DFT results

monoclinic BeZnTeS (space group Cm) / WC (remark: doubtful: it includes the strain energy of another functional's geometry) / formation energy per atom -0.60 eV/atom
hexagonal yttrium nickel arsenide YNiAs (space group P-6m2) / LDA / density of states within about 0.2 eV of the Fermi energy 0.493 states/eV per atom / mean carrier speed at the Fermi energy 4.177 10⁵ m/s
CsK2Rb2F5 (space group C2/m) / HSE06+BSE / binding energy of the lowest zero-momentum exciton 1.305 eV / EX (lowest bright state) 6.463 eV / n_BSE(589 nm) 1.498
WOCl4 (space group I4) / r2SCAN+rVV10 / lowest zone-centre optic mode frequency (negative when imaginary) 85.29 cm⁻¹